- In-Ga-Zn oxide (amorphous, 5:1:6 metal atomic ratio), nearest metal to an H on metal at interstitial H (charge -1): HSE06 ΔSCF on r2SCAN geometries (remark: not checked against measurements; a learned potential made the glass; without the cell's charged background, about 0.2 eV higher per unit of positive charge; some sites include a lasting rearrangement of the glass; most sites probably have a lower form) In 3d core-level shift (CLS) averaged over 6 In sites and referenced to the mean In binding energy in the defect-free film -0.13 eV, In 3d BE shift vs. the defect-free film's In mean (lowest of 6 In sites) -0.60 eV, ΔBE(In 3d) relative to the In mean in the defect-free film (max of 6 In sites) 0.19 eV, Zn 2p core-level shift (CLS) averaged over 9 Zn sites and referenced to the mean Zn binding energy in the defect-free film 0.06 eV, Zn 2p BE shift vs. the defect-free film's Zn mean (lowest of 9 Zn sites) -0.18 eV, ΔBE(Zn 2p) relative to the Zn mean in the defect-free film (max of 9 Zn sites) 0.21 eV
- surface reaction C2H5(ads) + O(ads) → C2H4(ads) + OH(ads) on Ir(211): rev-vdW-DF2 stretched C-H bond length in the TS geometry (bond breaking) 1.36 angstrom, transition-state H–O distance for the bond being formed 1.42 angstrom, imaginary frequency of the transition state (magnitude, rigid slab) 1387 cm^-1, net Bader charge of the adsorbate at the transition state -0.61 e, zero-point energy contribution to the forward activation barrier -0.14 eV
- regular O atom near the a-HfO2/a-In2O3 interface, 3.2 Å into the amorphous HfO2 from interface 1, total charge +1, reaction: O-H → H on another O, sought towards the channel's middle: DFT-r2SCAN (remark: one path at one site in one model; only H's modes are counted; not checked against measurements) ΔZPE of the forward barrier for H -0.144 eV, zero-point energy correction to the forward activation energy, with deuterium -0.102 eV, zero-point energy correction to the reverse barrier for hydrogen -0.128 eV, zero-point energy correction to the reverse barrier for deuterium -0.091 eV, ZPE(final state) − ZPE(initial state), H isotope -0.016 eV, ZPE(final state) − ZPE(initial state), D isotope -0.011 eV
- cyclo[C(C(CH3)2)CHCHC(CH3)CHCH]/Ru(0001) adsorption system: rev-vdW-DF2 shortest C–Ru bond length between adsorbate and surface 2.14 angstrom, maximum C-C bond length within the adsorbate 1.52 angstrom
- two-atom system of uncharged Y and Cs in free space, most stable electronic state found: scalar-relativistic r2SCAN highest occupied one-electron energy level at an internuclear separation of 1.4 Å -3.19 eV, highest occupied one-electron energy level at an internuclear separation of 1.5 Å -3.20 eV, highest occupied one-electron energy level at an internuclear separation of 1.6 Å -2.75 eV, highest occupied one-electron energy level at an internuclear separation of 1.8 Å -2.71 eV, highest occupied one-electron energy level at an internuclear separation of 2 Å -2.77 eV, highest occupied one-electron energy level at an internuclear separation of 2.2 Å -2.79 eV
- ZrMo2 Laves phase, relaxed using the r2SCAN functional: DFT-HSE06 product of bulk resistivity and electron mean free path, ρ₀λ, for constant mean free path 12.9 ×10⁻¹⁶ Ω m²
- thermal-mode ALD of NbSi2, step 1 NbF5, step 2 SiCl4, step 3 H2, on the Si-terminated NbSi2(10-12) growth surface, doses: 10 Pa for 2 s then 100 Pa for 10 s then 100 Pa for 10 s, with 5 s purges: a mean-field microkinetic model on r2SCAN+rVV10//rev-vdW-DF2 (worse than guessing on published processes) (remark: this model missed its lab check; saturation is unsure, as dense layers rebuild the surface; etching; that may be false, as this functional puts deposition too far uphill) net Nb GPC at 400 °C -0.16 atoms/nm², net Si GPC at 400 °C -0.33 atoms/nm²
- two-atom system of uncharged O and Cr in free space, most stable electronic state found, plus sign indicates excess positive charge on the Cr side: scalar-relativistic r2SCAN net electric dipole at a pair distance of 0.9 Å -2.80 D, net electric dipole at a pair distance of 1 Å -2.22 D, net electric dipole at a pair distance of 1.1 Å -1.50 D, net electric dipole at a pair distance of 1.2 Å 0.06 D, net electric dipole at a pair distance of 1.3 Å 1.09 D, net electric dipole at a pair distance of 1.4 Å 2.07 D